Within rev-vdW-DF2, Mo(110) with adsorbed NBN is found to have a shortest bond from adsorbate N to surface Mo of 2.07 Å, a shortest bond from adsorbate B to surface Mo of 2.25 Å and a longest N-B bond length within the adsorbate of 1.44 Å.